Formula & Symmetry & System & Theory & Remark & Rh 3d BE shift referenced to the Rh_i defect with charge -1 [eV] \\
\hline
4H-SiC & P63mc & interstitial Rh, 4H polytype, charge +3, atom: Rh with 6 C at 2.16 to 2.20 Å and 6 Si at 2.18 to 2.67 Å, part of the defect & HSE06 ΔSCF on r2SCAN geometries & such values missed their lab check, which had only other elements & 4.82 \\